compound & system & functional & remark & binding energy (positive if bound) relative to interstitial H 4.8 Å into the Al0.25Ga0.75N (Fermi level at mid-gap of Al0.25Ga0.75N) [eV] & binding energy (positive if bound) relative to interstitial H 4.8 Å into the Al0.25Ga0.75N (Fermi level at the CBM of Al0.25Ga0.75N) [eV] \\
\hline
dangling bond on a Ga atom bonded to three N, with H added, near the interface of SiO2 on the polar orientations of Al0.25Ga0.75N & within Al0.25Ga0.75N at 0.6 Å from interface 1, formed by SiO2 and the metal-polar (0001) surface of Al0.25Ga0.75N & hybrid DFT (HSE06) & one site in one model; a lower structure may be missing; not checked against measurements & 0.62 & 2.17 \\